Simulation summary

* 2Ha-TaSe$_2$, $\mathrm{Sb_{Se}}$ center, 6.25% Sb doping: r2SCAN+D3(BJ) (remark: doubtful: the cells may differ in a second way, such as a distortion that only some of them made, so their differences needn't come from the stated change) density of states N(E) averaged over approximately E$_F$ ± 0.4 eV 0.616 states/eV per atom
* ScNi2P2 (I4/mmm), neutral Ni-on-Sc antisite, 25-atom cell: LDA density of states N(E) averaged over approximately E$_F$ ± 0.4 eV 0.447 states/eV per atom
* Ta-V-Mo-Ru compound TaVMoRu (P4mm, No. 99), neutral antisite vanadium on the ruthenium sublattice, 32-atom host supercell: r2SCAN density of states N(E) averaged over approximately E$_F$ ± 0.4 eV 0.554 states/eV per atom
* SnSi$_5$C$_4$Ge$_2$ (Pm, No. 6), $\mathrm{V_{Si}}^{0}$ center (site 2 of 5), 24-atom host supercell: r2SCAN (remark: doubtful) density of states N(E) averaged over approximately E$_F$ ± 0.4 eV 0.123 states/eV per atom